First-principles data

| Crystal | Space group | System | Method | Remark | Result |
|---|---|---|---|---|---|
| dimerized Si(100) (2×1) with a single F chemisorbed on every dimer atom | - | recoil ejection of F from the surface, kick 25° from the outward normal at a random open azimuth to the F atom, which has 1 F-Si bond to the surface and is outermost, 1.18 nm² cell at 0 K, one trajectory after a recoil of 7.344 eV | r²SCAN molecular dynamics | - | largest force drawing F back toward the surface 4.16 eV/Å; height of the F atom above its initial position when the force peaks 0.40 angstrom; outgoing angle θ_out measured from the normal as the F gets clear of the surface 48 deg; kinetic energy of the outgoing fluorine atom transverse to the surface normal as it comes free 0.62 eV; slab kinetic energy as the F atom clears the surface 0.31 eV; maximum slab-atom displacement d_max as the F clears the surface 0.56 angstrom |
| amorphous SiO2 with a methylated surface, used as a model of SiOCH, having 2.8 Si-CH3 and 1.4 OH per square nanometer | - | reaction [C4H7O2]* + Ru(EtCp)2 → EtCp* + [C4H7O2]Ru(EtCp) (Ru(EtCp)2 = bis(ethylcyclopentadienyl)ruthenium) at a full inhibitor layer of butanoic acid (bound by nPrCOOH + OH* → C4H7O2* + H2O; 0.7 per nm²), 1.45 nm² cell, gas at 10 Pa | transition-state theory on r²SCAN+rVV10 | not checked against measurements; a higher saddle may lie on the way; from a constrained structure, not a true saddle; one patch of a glass that a learned potential made; the slab may have a lower form; with estimated vibrations | log10 of the site-normalised net rate (s⁻¹) at 150 °C, parallel reactions not considered -31.0; log10 of the site-normalised net rate (s⁻¹) at 250 °C, parallel reactions not considered -24.4; log10 of the site-normalised net rate (s⁻¹) at 350 °C, parallel reactions not considered -20.2 |
| InGaZnO4 (amorphous, bare surface) | - | surface In atom (bonded to 3 O; 0.9 Å below the adsorbate-free surface's top heavy atom) beside reacted AlMe2Cl (split into CH3AlCl (on O) and CH3 (on O)), coverage 0.86 per nm² | PBEsol ΔSCF on r²SCAN+rVV10 geometries | its lab check passed, but had no case like this; one small patch, and a learned potential made the glass; its calibration, in a metal, may not carry over; other products may be lower | In 3d5/2 binding energy (referenced to the vacuum level of the adsorbate-free surface, calibrated to one measured line) 450.80 eV |
| freestanding HfO2 thin film with (111) orientation and 5 cation layers derived from the R3 bulk structure | - | indexed on a 5.1 × 5.1 × 5.1 Å cell, in-plane lattice relaxed, with areas as cut, bare, faces named by its polarization as cut | LDA on r²SCAN+rVV10 geometries | not checked against measurements; the film left that phase as it relaxed, and what it became depends on the search | surface excess energy per unit area relative to the parent crystal, averaged over both sides 1.134 J/m^2; excess energy over the monoclinic bulk crystal (space group P21/c) 494.7 meV per cation; vacuum level of the positively polarized surface relative to the negatively polarized surface -2.18 eV |
| cyclo[C(CHC)CH(O)CHCCCH] surface species on ruthenium (10-11) | - | - | rev-vdW-DF2 | - | shortest C-Ru distance (adsorbate C, surface Ru) 2.02 angstrom; shortest O-Ru distance (adsorbate O, surface Ru) 1.97 angstrom; maximum C-C bond length within the adsorbate 1.55 angstrom; length of the C–O bond in the adsorbed state 1.43 angstrom |
| monoclinic CuAl | No. 12 | Al vacancy (VAl), the 4i Al site whose nearest neighbor is Cu at 2.43 Å, cell with β = 125° | PBEsol + defect scattering theory | not checked against measurements | orientationally averaged specific residual resistivity (dilute limit) 8.82 μΩ cm per at.% |
| Mo(110), with half a layer of O in threefold hollows (2×1) | - | surface Mo atom (bonded to O and 10 Mo, and to F of the adsorbate; 1.1 Å below the adsorbate-free surface's top heavy atom; one of 3 alike) beside intact adsorbed hexafluorobutadiene, coverage 0.89 per nm² | r²SCAN ΔSCF on r²SCAN+rVV10 geometries | its lab check passed, but had no case like this; a bond of the surface opens | Mo 3d5/2 BE (vs. E_F, one-point calibration to experiment) 228.15 eV; Mo 3d5/2 chemical shift referenced to the substrate's own Mo 3d5/2 line 0.25 eV; initial-state contribution to the Mo 3d5/2 core-level shift relative to the substrate peak 0.41 eV; final-state relaxation term in BE(Mo 3d5/2) − BE(substrate Mo 3d5/2) -0.16 eV |
| amorphous oxide with a metal composition of In:Ga:Zn = 1:3:2 | - | O atom (bonded to 2 In and 1 Ga; 2.89 Å from the defect) at interstitial H (charge -1; as a hydroxyl; nearest metals Zn at 2.3 Å, Ga at 2.4 Å, Ga at 2.4 Å, In at 2.8 Å and In at 3.2 Å) | r2SCAN | not checked against measurements; a learned potential made the glass; metals trap two of the electrons, and in HSE06 such forms are almost never as stable as charge +1; includes a lasting rearrangement of the glass; without the cell's charged background, about 0.2 eV higher per unit of positive charge; with the core hole its sign may differ | initial-state O 1s core-level shift (CLS) from the mean O binding energy in the defect-free film 0.27 eV; O 1s BE shift (initial state only, same atom, defective minus pristine) 0.65 eV |
| isolated Sn atom on substrate-free 1H-WS2 single layer with a through-thickness S divacancy, one S atom missing from each face at the same lateral site | - | - | HSE06+rVV10 on r²SCAN+rVV10 geometries | not checked against measurements | activation energy for penetration of the sheet from the site where it lands 4.10 eV |
| gas-phase ion-pair formation e⁻ + AsMe2Ph → AsMePh⁺ + CH3⁻ + e⁻ | - | - | r²SCAN-D4//ωB97X-D3(BJ) | not checked against measurements | thermochemical threshold E_th(0 K) 9.76 eV |
| Br2/Cu(111), clean surface | - | coverage 1.14 per nm², reacted: split into 2 × Br (on Cu), 1 Br-Br bond opened | r²SCAN+rVV10 | this method missed its lab check | adsorption energy of the reacted state relative to the gas-phase molecule (negative if exothermic) -4.33 eV |
| amorphous oxide with a metal composition of In:Ga:Zn = 2:2:1 | - | O atom (bonded to 1 In, 2 Ga and 1 Zn; 2.87 Å from the defect) at interstitial H (charge -1; as a hydroxyl; nearest metals Zn at 2.3 Å, Zn at 2.4 Å, Ga at 2.7 Å, Zn at 2.7 Å and Ga at 2.7 Å) | r2SCAN | not checked against measurements; a learned potential made the glass; the structure isn't a minimum in HSE06; metals trap two of the electrons, and in HSE06 such forms are almost never as stable as charge +1; without the cell's charged background, about 0.2 eV higher per unit of positive charge; with the core hole its sign may differ | initial-state O 1s core-level shift (CLS) from the mean O binding energy in the defect-free film 0.12 eV; O 1s BE shift (initial state only, same atom, defective minus pristine) 0.22 eV |
| the reaction Ir(CH2CHCHCH2)* + O* → Ir* + CH2CHCHCH2O* on Ir(211) | - | - | rev-vdW-DF2 | the saddle is only one stage's, and another may be higher; a much lower path may exist; DFT didn't follow the whole path | breaking Ir-C bond distance at the TS 2.09 angstrom; forming C-O bond distance at the TS 2.09 angstrom; magnitude of the imaginary vibrational wavenumber at the saddle point, slab kept rigid 377 1/cm; net QTAIM charge on the adsorbate in the transition state -0.66 e; ΔE_ZPE‡ for the forward reaction -0.04 eV |
| hydroxylated wurtzite ZnO(0001), with 5.6 bridging OH per nm² | - | surface Zn atom (bonded to 4 O, and to N of the adsorbate; 0.7 Å below the adsorbate-free surface's top heavy atom) beside the adsorbed product of the step O-H* + Sn(NMe2)4 → O-Sn(NMe2)3* + HNMe2, coverage 0.92 per nm² | r²SCAN ΔSCF on r²SCAN+rVV10 geometries | its lab check passed, but had no case like this; the slab has an unscreened polarization field; the slab's own field lowers the top's lines by roughly 0.2 eV against the substrate's; the product may have lower forms | Zn 2p3/2 chemical shift referenced to the substrate's own Zn 2p3/2 line 0.09 eV; initial-state contribution to the Zn 2p3/2 core-level shift relative to the substrate peak -0.26 eV |
| CoSi2 | - | open step along [11-2] on the (111) surface, fluorite structure, unreconstructed, terrace ending in a whole Si-Co-Si layer, one layer high, from the vicinal (132) surface with terraces 7.5 Å wide, third lowest-energy edge termination in PBEsol at midway chemical potentials, whose least coordinated atom is Co with 4 neighbours, with 1 fewer Si atom per period than the crystal and its terraces would have | PBEsol | - | reduction in step energy per period due to relaxation 163 meV; broken-bond count per step-edge repeat length (terrace contribution subtracted, neighbour cut-off 2.76 Å) 4; translational period parallel to the ledge 6.51 angstrom; h_step 3.07 angstrom |
| gaseous IrI2 | - | name: iridium diiodide | ωB97M-V//ωB97X-D3(BJ) | a ground state's spin is unsure | change in cation energy upon geometry optimization from the neutral structure -0.19 eV |
| the aqueous cleavage of the Ge-H bond of GeH(GeH3)2-H (a cluster model of germanium) by OH⁻ | - | 4 further explicit waters, etchant at 1 mol/L, direct path with no adduct | ωB97M-V/C-PCM//B3LYP-D4 | this method missed its lab check; the change with temperature is unreliable; ωB97M-V's barriers for Ge and SiGe are far above those from measured etch rates | log10(k_Eyring/s⁻¹) per bond at 80 °C with 1 mol/L etchant -7.3 |